First-principles data

Calculations on monoclinic Gd1 O12 P4 Tl1 (C2/c) with r2SCAN meta-GGA yield a heat of formation of -2.52 eV/atom.
Calculations on monoclinic Fe1 K1 O8 Se2 (C2/m) with r²SCAN+U yield a heat of formation of -1.24 eV/atom.